compound  symmetry  theory  result
PdZrSe$_{2}$  P2$_{1}$/c, no. 14  r2SCAN+SOC  r2SCAN gap with the coupling 0.25 eV
La$_{3}$IrSe$_{2}$  Fddd, no. 70  r2SCAN+rVV10  nearest neighbours (La–Ir) 2.81 Å; nearest neighbours (La–Se) 3.08 Å
Ca$_{3}$Pd$_{4}$As$_{4}$  Pmmm, no. 47  r2SCAN  absorption of a small sphere in water (400 to 700 nm) 19 μm²/μm³; absorption of a small sphere in water (700 to 1350 nm) 9.5 μm²/μm³
ScMgZrIr  F$\bar{4}$3m, no. 216  r2SCAN  interband ε2 (3 eV) 18; interband ε2 (5 eV) 10
Ca$_{2}$Zn$_{4}$In$_{3}$Ga  P$\bar{4}$m2, no. 115  r2SCAN  volume 21.6 Å³/atom
WPd14Cu  P4/mmm  r2SCAN  plasma frequency 3.77 eV; rms Fermi velocity 3.06 ×10⁵ m/s; resistivity times mean free path 12.7 ×10⁻¹⁶ Ω m²; lowest plasma frequency 3.22 eV; highest plasma frequency 4.02 eV; resistivity times mean free path along best axis 12.0 ×10⁻¹⁶ Ω m²
BaNiCuGe2  I-4m2  r2SCAN  mean Bader charge (Ba) 1.29 e; mean Bader charge (Ni) -0.25 e; mean Bader charge (Cu) -0.15 e; mean Bader charge (Ge) -0.44 e
Sr$_{2}$AgMoO$_{6}$  P2$_{1}$/c, no. 14  r2SCAN  field gradient Vzz (Mo) 7.19 ×10²¹ V/m²; field gradient's asymmetry (Mo) 0.20; quadrupole coupling size (Mo) 3.82 MHz; highest NQR line (Mo) 1.14 MHz
glaserite-type K$_{3}$TmV$_{2}$O$_{8}$  -  r2SCAN  distance to the next valence band 0.00 eV
ScHf$_{2}$Ru$_{3}$  P$\bar{3}$m1, no. 164  r2SCAN  states at the Fermi level per eV per atom of its element (Sc 3d) 0.16; states at the Fermi level per eV per atom of its element (Hf 5d) 0.20; states at the Fermi level per eV per atom of its element (Ru 4d) 0.17
Sr$_{6}$PdAg$_{2}$  P2$_{1}$/c, no. 14  r2SCAN  formation energy -0.27 eV/atom
ScTaPt4  C2/m  r2SCAN  mean interband ε2 from 800 to 2500 nm 31